Computed values

* bare Ta(110) slab, Cl atom (bonded to 3 Ta of the surface) of reacted TaCl5 (split into Cl3Ta (on Ta) and 2 × Cl (on Ta)), surface coverage 0.81 nm⁻²: RPBE ΔSCF on r²SCAN+rVV10 geometries (remark: not checked against measurements; other products may be lower) ΔEB(Cl 2p3/2) + Φ(adsorbate-free surface), relative to the average over 5 Cl bonded to Ta in gaseous TaCl5 -1.49 eV
* H–Ge(100)(2×1) with one Ge–H bond per dimer atom, Cl atom (bonded to Ge of the surface) of the adsorbed product of the step Ge-H* + BCl3 → Ge-Cl* + BHCl2, surface coverage 0.78 nm⁻²: r²SCAN ΔSCF on r²SCAN+rVV10 geometries (remark: not checked against measurements; the product may have lower forms) ΔBE(Cl 2p3/2) vs. Cl bonded to B in BCl3(g) -3.78 eV, Cl 2p3/2 CLS in the initial-state approximation, relative to Cl bonded to B in isolated BCl3 molecules -1.27 eV, Cl 2p3/2 core-level shift minus its initial-state part, relative to Cl bonded to B in gas-phase BCl3 -2.51 eV
* bare Si0.5Ge0.5(100), with buckled dimers (p(2×2)), Cl atom (in CH3AlCl; bonded to Al, and to Si of the surface) of reacted AlMe2Cl (split into CH3AlCl (on Ge and Si) and CH3 (on Si)), coverage 0.82 per nm²: r²SCAN ΔSCF on r²SCAN+rVV10 geometries (remark: not checked against measurements; one random arrangement of the alloy; other products may be lower) Cl 2p3/2 BE shift from gas-phase Al(CH3)2Cl Cl bonded to Al -0.39 eV, initial-state part of the Cl 2p3/2 shift (relative to Cl bonded to Al in gaseous AlMe2Cl) 2.16 eV, final-state (screening) part of the Cl 2p3/2 shift (relative to Cl bonded to Al in gaseous AlMe2Cl) -2.55 eV
* clean Si(100)-p(2×2) with buckled dimers, Cl atom (in Cl3Mo; bonded to Mo, and to Si of the surface; one of 2 alike) of reacted MoCl5 (split into Cl3Mo (on Si) and 2 × Cl (on Si)), surface coverage 0.85 nm⁻²: HSE06 ΔSCF on r²SCAN+rVV10 geometries (remark: not checked against measurements; other products may be lower) ΔBE(Cl 2p3/2) vs. Cl bonded to H in HCl(g) -3.41 eV
* hydroxylated anatase TiO2(001), with 4.7 terminal OH per nm², Cl atom (bonded to Si) of intact adsorbed Si(nPr)Cl3, coverage 0.78 per nm²: r²SCAN ΔSCF on r²SCAN+rVV10 geometries (remark: not checked against measurements; the real surface's full reconstruction is left out) Cl 2p3/2 core-level shift relative to Cl bonded to Si in gas-phase Si(nPr)Cl3 -1.33 eV, initial-state part of the Cl 2p3/2 shift (relative to Cl bonded to Si in gaseous Si(nPr)Cl3) -0.14 eV, final-state (screening) part of the Cl 2p3/2 shift (relative to Cl bonded to Si in gaseous Si(nPr)Cl3) -1.19 eV
* clean (-111)-oriented monoclinic HfO2 surface, Cl atom (in C2H6ClSi; bonded to Si, and to Hf of the surface) of reacted SiMe2Cl2 (split into C2H6ClSi (on Hf and O) and Cl (on Hf)), surface coverage 0.76 nm⁻²: PBEsol ΔSCF on r²SCAN+rVV10 geometries (remark: not checked against measurements; other products may be lower) core-level Cl 2p3/2 binding-energy shift (relative to Cl bonded to Si in gaseous SiMe2Cl2) -0.59 eV
* bare Cu(111) slab, Cl atom (in Cl3W; bonded to W; one of 3 alike) of the adsorbed product of the step WCl4* → WCl3* + Cl* (earlier: WCl5 dissociates at its bond to Cl), surface coverage 1.14 nm⁻²: PBEsol ΔSCF on r²SCAN+rVV10 geometries (remark: not checked against measurements; the product may have lower forms) BE(Cl 2p3/2) + Φ(adsorbate-free surface) − BE(Cl 2p3/2, Cl bonded to H in HCl gas) -3.67 eV
* bare Pt(111) slab, Cl atom (in Cl2Si; bonded to Si; one of 2 alike) of reacted SiH2Cl2 (split into Cl2Si (on Pt) and 2 × H (on Pt)), surface coverage 0.94 nm⁻²: RPBE ΔSCF on r²SCAN+rVV10 geometries (remark: not checked against measurements; other products may be lower) BE(Cl 2p3/2) + Φ(adsorbate-free surface) − BE(Cl 2p3/2, Cl bonded to Si in SiH2Cl2 gas) -2.09 eV
* bare Al(111) slab, Cl atom (in Cl3Ti; bonded to Ti, and to Al of the surface; one of 2 alike) of the adsorbed product of the step TiCl4 → TiCl3* + Cl*, surface coverage 0.91 nm⁻²: r²SCAN ΔSCF on r²SCAN+rVV10 geometries (remark: not checked against measurements; the product may have lower forms) BE(Cl 2p3/2) + Φ(adsorbate-free surface) − BE(Cl 2p3/2, Cl bonded to Ti in TiCl4 gas) -3.01 eV, Cl 2p3/2 BE shift, initial-state part (adsorbate-free surface WF added, reference: Cl bonded to Ti in gas-phase TiCl4) -0.64 eV, Cl 2p3/2 BE shift due to final-state effects, referenced to Cl bound to Ti in TiCl4 vapor (WF of the adsorbate-free surface added to the BE) -2.37 eV
* pristine (0001) facet of α-phase Al2O3, Cl atom (bonded to Al of the surface) of intact adsorbed SiH3Cl, surface coverage 0.73 nm⁻²: HSE06 ΔSCF on r²SCAN+rVV10 geometries (remark: not checked against measurements; partly dissociated, with a bond stretched by over 18%; at best metastable, as a reacted form is lower; a bond of the surface opens) ΔBE(Cl 2p3/2) vs. Cl bonded to Si in SiH3Cl(g) -1.83 eV
* β-Ga2O3(010) fluorinated with 2.9 terminal F and 8.7 bridging F per nm², Cl atom (in Cl3Hf; bonded to Hf, and to Ga of the surface) of reacted HfCl4 (split into Cl3Hf (on F and Ga) and Cl (on Ga)), surface coverage 0.73 nm⁻²: PBEsol ΔSCF on r²SCAN+rVV10 geometries (remark: not checked against measurements; the surface is metastable, as it has a lower form; other products may be lower) ΔBE(Cl 2p3/2) vs. Cl bonded to Hf in HfCl4(g) -0.35 eV
* amorphous SiO2 with 4.1 OH per nm², Cl atom (bonded to Nb; Cl-Nb 2.33 Å; one of 4 alike) of intact adsorbed NbCl5, coverage 0.69 per nm²: r²SCAN ΔSCF on r²SCAN+rVV10 geometries (remark: not checked against measurements; one small patch, and a learned potential made the glass; the surface is metastable, as it has a lower form) Cl 2p3/2 core-level shift vs. the mean of the 5 Cl atoms bonded to Nb in gas-phase NbCl5 -1.35 eV, ΔEIS(Cl 2p3/2) relative to Cl bonded to Nb in gaseous NbCl5, averaged over 5 such Cl atoms -0.69 eV, CLS_FS of Cl 2p3/2 with respect to Cl bonded to Nb in gaseous NbCl5, a mean over 5 such atoms -0.66 eV
* clean hexagonal La2O3(0001), Cl atom (bonded to Mo) of intact adsorbed MoO2Cl2, surface coverage 0.83 nm⁻²: PBEsol ΔSCF on r²SCAN+rVV10 geometries (remark: not checked against measurements; a little less sure, as it converged slowly) ΔBE(Cl 2p3/2) vs. Cl bonded to Mo in MoO2Cl2(g) -3.58 eV
* clean (-111)-oriented monoclinic ZrO2 surface, Cl atom (in CH3Cl2Si; bonded to Si, and to Zr of the surface; one of 2 alike) of reacted SiMeCl3 (split into CH3Cl2Si (on O and Zr) and Cl (on Zr)), surface coverage 0.75 nm⁻²: r²SCAN ΔSCF on r²SCAN+rVV10 geometries (remark: not checked against measurements; other products may be lower) core-level Cl 2p3/2 binding-energy shift (relative to Cl bonded to Si in gaseous SiMeCl3) -0.90 eV, initial-state part of the Cl 2p3/2 shift (relative to Cl bonded to Si in gaseous SiMeCl3) 0.45 eV, final-state (screening) part of the Cl 2p3/2 shift (relative to Cl bonded to Si in gaseous SiMeCl3) -1.35 eV
* uncovered (111) face of CoSi2 with a terminal silicon–cobalt–silicon trilayer, Cl atom (bonded to Si and Co of the surface) of reacted PCl3 (split into P (on Co and Si), 2 × Cl (on Si) and Cl (on Co and Si)), surface coverage 0.91 nm⁻²: r²SCAN ΔSCF on r²SCAN+rVV10 geometries (remark: not checked against measurements; other products may be lower) BE(Cl 2p3/2) + Φ(adsorbate-free surface) − BE(Cl 2p3/2, Cl bonded to P in PCl3 gas) -1.96 eV, Cl 2p3/2 BE shift, initial-state part (adsorbate-free surface WF added, reference: Cl bonded to P in gas-phase PCl3) 0.60 eV, Cl 2p3/2 BE shift due to final-state effects, referenced to Cl bound to P in PCl3 vapor (WF of the adsorbate-free surface added to the BE) -2.56 eV
* amorphous InGaZnO4 with 6.9 OH groups/nm², Cl atom (in ClHInO; bonded to In; accepting an H bond from O) of the adsorbed product of the step O-InCl2* + H2O → O-InCl(OH)* + HCl (earlier: InCl3 monomer binds at O-H and loses Cl as HCl), surface coverage 0.86 nm⁻²: r²SCAN ΔSCF on r²SCAN+rVV10 geometries (remark: not checked against measurements; one small patch, and a learned potential made the glass; the surface is metastable, as it has a lower form; the product may have lower forms) ΔBE(Cl 2p3/2) vs. Cl bonded to In in InCl3(g) -2.40 eV, Cl 2p3/2 CLS in the initial-state approximation, relative to Cl bonded to In in isolated InCl3 molecules -1.34 eV, Cl 2p3/2 core-level shift minus its initial-state part, relative to Cl bonded to In in gas-phase InCl3 -1.06 eV
* bare W(110) slab, Cl atom (in Cl4Ta; bonded to Ta) of reacted TaCl5 (split into Cl4Ta (on W) and Cl (on W)), surface coverage 0.88 nm⁻²: RPBE ΔSCF on r²SCAN+rVV10 geometries (remark: not checked against measurements; other products may be lower) ΔEB(Cl 2p3/2) + Φ(adsorbate-free surface), relative to the average over 5 Cl bonded to Ta in gaseous TaCl5 -2.69 eV
* bare Rh(111) slab, Cl atom (bonded to 3 Rh of the surface) of the adsorbed product of the step TaCl5 → TaCl4* + Cl*, surface coverage 1.01 nm⁻²: PBEsol ΔSCF on r²SCAN+rVV10 geometries (remark: not checked against measurements; the product may have lower forms) ΔEB(Cl 2p3/2) + Φ(adsorbate-free surface), relative to the average over 5 Cl bonded to Ta in gaseous TaCl5 -2.02 eV
* bare Pd(111) slab, Cl atom (bonded to 3 Pd of the surface) of the adsorbed product of the step TiCl4 → TiCl3* + Cl*, surface coverage 0.95 nm⁻²: RPBE ΔSCF on r²SCAN+rVV10 geometries (remark: not checked against measurements; the product may have lower forms) BE(Cl 2p3/2) + Φ(adsorbate-free surface) − BE(Cl 2p3/2, Cl bonded to Ti in TiCl4 gas) -2.78 eV
* adsorbate-free 4H-SiC(11-20) surface, Cl atom (in BCl2; bonded to B) of reacted BCl3 (split into BCl2 (on C and Si) and Cl (on Si)), surface coverage 0.93 nm⁻²: r²SCAN ΔSCF on r²SCAN+rVV10 geometries (remark: not checked against measurements; other products may be lower; less sure, as electrons probably drifted into a level that the hole pulls down) ΔBE(Cl 2p3/2) vs. Cl bonded to B in BCl3(g) -1.23 eV, Cl 2p3/2 core-level shift minus its initial-state part, relative to Cl bonded to B in gas-phase BCl3 -2.06 eV
* bare Ru(0001) slab, Cl atom (in Cl4W; bonded to W) of reacted WCl6 (split into Cl4W (on Ru) and 2 × Cl (on Ru)), surface coverage 0.99 nm⁻²: r²SCAN ΔSCF on r²SCAN+rVV10 geometries (remark: not checked against measurements; other products may be lower) BE(Cl 2p3/2) + Φ(adsorbate-free surface) − BE(Cl 2p3/2, Cl bonded to W in WCl6 gas) -2.55 eV, Cl 2p3/2 BE shift, initial-state part (adsorbate-free surface WF added, reference: Cl bonded to W in gas-phase WCl6) -0.65 eV, Cl 2p3/2 BE shift due to final-state effects, referenced to Cl bound to W in WCl6 vapor (WF of the adsorbate-free surface added to the BE) -1.90 eV
* uncovered, distorted (100) face of TaN in its cubic phase, Cl atom (in Cl2In; bonded to In, and to Ta of the surface; one of 2 alike) of reacted InCl3 (split into Cl2In (on Ta) and Cl (on Ta)), surface coverage 0.65 nm⁻²: RPBE ΔSCF on r²SCAN+rVV10 geometries (remark: not checked against measurements; the thin slab distorts; the surface is metastable, as it has a lower form; the slab is probably too thin, so it may be 0.4 eV off; other products may be lower) BE(Cl 2p3/2) + Φ(adsorbate-free surface) − BE(Cl 2p3/2, Cl bonded to In in InCl3 gas) -3.91 eV
* bare Ir(111) slab, Cl atom (bonded to W, and to Ir of the surface; Cl-W 2.78 Å, Cl-surface Ir 2.38 Å) of intact adsorbed WOCl4, surface coverage 0.98 nm⁻²: RPBE ΔSCF on r²SCAN+rVV10 geometries (remark: not checked against measurements; partly dissociated, with a bond stretched by over 18%; at best metastable, as a reacted form is lower) BE(Cl 2p3/2) + Φ(adsorbate-free surface) − BE(Cl 2p3/2, Cl bonded to W in WOCl4 gas) -2.76 eV
* hydroxylated MgO(111), with 13.1 bridging OH per nm², Cl atom (in Cl3Ti; bonded to Ti; accepting an H bond from O; Cl-Ti 2.46 Å) of the adsorbed product of the step O-H* + TiCl4 → O-TiCl3* + HCl, coverage 1.09 per nm²: r²SCAN ΔSCF on r²SCAN+rVV10 geometries (remark: not checked against measurements; the product may have lower forms) ΔBE(Cl 2p3/2) vs. Cl bonded to Ti in TiCl4(g) -5.48 eV, Cl 2p3/2 CLS in the initial-state approximation, relative to Cl bonded to Ti in isolated TiCl4 molecules -4.69 eV, Cl 2p3/2 core-level shift minus its initial-state part, relative to Cl bonded to Ti in gas-phase TiCl4 -0.79 eV
* OH-terminated AlN(0001) with H2O replacing OH on one in four of the top Al atoms, Cl atom (bonded to Si; accepting 2 H bonds from O; one of 2 alike) of intact adsorbed SiCl4, surface coverage 1.00 nm⁻²: PBEsol ΔSCF on r²SCAN+rVV10 geometries (remark: not checked against measurements; the slab has an unscreened polarization field; the surface is metastable, as it has a lower form; partly dissociated, with a bond stretched by over 18%; a bond of the surface opens) ΔBE(Cl 2p3/2) vs. Cl bonded to Si in SiCl4(g) -3.31 eV
* clean (110)-oriented InAs surface, Cl atom (bonded to In of the surface) of the adsorbed product of the step HfCl4 → HfCl3* + Cl*, surface coverage 0.64 nm⁻²: r²SCAN ΔSCF on r²SCAN+rVV10 geometries (remark: not checked against measurements; the product may have lower forms) ΔBE(Cl 2p3/2) vs. Cl bonded to Hf in HfCl4(g) -3.71 eV, Cl 2p3/2 CLS in the initial-state approximation, relative to Cl bonded to Hf in isolated HfCl4 molecules -1.83 eV, Cl 2p3/2 core-level shift minus its initial-state part, relative to Cl bonded to Hf in gas-phase HfCl4 -1.88 eV
* bare Mo(110) slab, Cl atom (in Cl2W; bonded to W) of reacted WCl6 (split into Cl2W (on Mo) and 4 × Cl (on Mo)), surface coverage 0.89 nm⁻²: PBEsol ΔSCF on r²SCAN+rVV10 geometries (remark: not checked against measurements; other products may be lower) BE(Cl 2p3/2) + Φ(adsorbate-free surface) − BE(Cl 2p3/2, Cl bonded to W in WCl6 gas) -2.48 eV
* gaseous chlorosilane (SiH3Cl), Cl atom (bonded to Si), isolated molecular species: all-electron r²SCAN ΔSCF on r²SCAN+rVV10 geometries ΔBE(Cl 2p3/2) vs. Cl bonded to H in HCl(g) -1.13 eV
* bare NiSi (010) substrate (Pnma axes, b < a, c), Cl atom (bonded to Si of the surface; one of 2 alike) of reacted TaCl5 (split into Cl3Ta (on Ni and Si) and 2 × Cl (on Si)), surface coverage 0.89 nm⁻²: RPBE ΔSCF on r²SCAN+rVV10 geometries (remark: not checked against measurements; the thin slab distorts; the surface is metastable, as it has a lower form; other products may be lower) ΔEB(Cl 2p3/2) + Φ(adsorbate-free surface), relative to the average over 5 Cl bonded to Ta in gaseous TaCl5 -2.71 eV